{"formula": "Lu2O2F4", "sg": "P-1", "xc": "r2SCAN", "volume [Å³ per atom]": 13.6}
{"formula": "Tm2GeI2", "sg": "R-3m", "xc": "HSE06", "remark": "4f levels left out", "calculated band gap [eV]": 0.46}
{"formula": "Sc2CO", "sg": "P4/mmm", "xc": "r2SCAN", "theoretical density [g/cc]": 4.14, "cohesive energy of the solid [eV/atom]": 6.73, "density of states at the Fermi level [per eV per atom]": 0.10}
{"formula": "WNaB3O8", "sg": "P1", "xc": "r2SCAN", "volume [Å³ per atom]": 12.8}
{"formula": "Al2LiKSb2", "sg": "P-6m2", "xc": "r2SCAN+rVV10", "formation enthalpy [eV/atom]": -0.42}
{"formula": "B2 AlSc", "sg": "Pm-3m", "xc": "PBEsol", "theoretical density [g/cc]": 3.19, "density of states at the Fermi level [per eV per atom]": 0.38}
{"formula": "TeO2", "sg": "I2_12_12_1", "xc": "r2SCAN", "formation enthalpy [eV/atom]": -0.80, "observed": "TeO2 (P41212): formation enthalpy -77.3 kcal/mol (298 K)"}
{"formula": "V2NaRb3O7", "sg": "C2/m", "xc": "r2SCAN", "magnetic moment [μB per atom]": 0.00}
{"formula": "CdNaSb3O6", "sg": "P3", "xc": "r2SCAN", "volume [Å³ per atom]": 19.9}
{"formula": "Sn2CaS3", "sg": "P-3m1", "xc": "HSE06", "calculated minimum direct band gap [eV]": 0.89}
{"formula": "Cs3Ag3P2", "sg": "R-3m", "xc": "r2SCAN", "calculated band gap [eV]": 1.78}
{"formula": "GeTe", "sg": "Cmc2_1", "xc": "HSE06", "calculated band gap [eV]": 0.69, "observed": "GeTe (amorphous): optical gap 0.7 eV (amorphous)"}
{"formula": "BiMnNa", "sg": "P4/nmm", "xc": "r2SCANh", "E_g (r2SCANh) [eV]": 1.31}
{"formula": "In2RhLi", "sg": "Fm-3m", "xc": "r2SCAN, from the optical spectrum", "Drude plasma energy ħω_p [eV]": 7.14}
{"formula": "Cr2S2IBr", "sg": "Pmm2", "xc": "r2SCAN+rVV10", "electron effective mass [mₑ]": 0.72}
{"formula": "marcasite FeTe2", "sg": "Pnnm", "xc": "r2SCAN", "largest eigenvalue of κ_lat (r2SCAN, phonon BTE, T = 300 K) [W/m-K]": 19.41, "mean free path above which phonons carry half of the heat at 300 K (Boltzmann transport, r²SCAN) [nm]": 90.2, "isotropic average of the lattice thermal conductivity tensor at 300 K without isotopic disorder (phonon Boltzmann equation, r2SCAN meta-GGA) [W/m-K]": 19.80, "four-phonon scattering fraction for heat-carrying modes at 300 K from the Boltzmann transport equation with r2SCAN [%]": 3}
{"formula": "Be3Ru2", "sg": "P4/mbm", "xc": "PBEsol, Reuss's bound at 300 K", "PBEsol-calculated K_Reuss at 300 K [GPa]": 214.2}
{"formula": "GaP", "xc": "G0W0@r2SCAN", "min. E_g^dir (G0W0, r2SCAN start) [eV]": 2.88, "r2SCAN-based G0W0 direct–fundamental gap difference [eV]": 0.46, "observed": "smallest direct gap 2.77 eV (E0 transition)"}
{"formula": "KPdH2", "sg": "P4/mmm", "xc": "r2SCAN+rVV10", "volume [Å³ per atom]": 13.8}
{"formula": "Li4TiGeO6", "sg": "C2/m", "xc": "r2SCAN", "theoretical density [g/cc]": 3.94, "energy above the lowest-energy combination of other phases [meV per atom]": 3, "cohesive energy of the solid [eV/atom]": 5.16}
{"formula": "LiHB2O4", "sg": "P1", "xc": "r2SCAN", "volume [Å³ per atom]": 9.0}
{"formula": "CuCa2LiP2", "sg": "Pnma", "xc": "r2SCAN", "clamped-ion dielectric permittivity ε(∞)": 9.20, "lowest zone-center optical phonon frequency [1/cm]": 67, "highest zone-centre vibrational frequency including the LO shift [1/cm]": 508}
{"formula": "Au2SrRbSb2", "sg": "P-3m1", "xc": "r2SCAN", "300 K resistivity of 8-nm-wide square nanowires calculated with the r²SCAN functional [micro-ohm cm]": 26.5}
{"formula": "CaS2C2N2", "sg": "P-42_1m", "case": "start: r²SCAN", "xc": "G0W0@r2SCAN", "min. E_g^dir (G0W0, r2SCAN start) [eV]": 5.87, "r2SCAN-based G0W0 direct–fundamental gap difference [eV]": 0.05}